Simulation summary

Compound & Symmetry & Case & Method & Remark & Activation barrier for capture of a hole at charge -1, Marcus model [eV] \\
\hline
alpha-quartz SiO2 & P3221 & Ag on Si's site, net spin 1 μB at charge 0 and 0 μB at charge -1 & HISS & a lower electronic state was found; one vibration describes it poorly; such barriers missed their lab check, and real ones can be far lower & 0.16 \\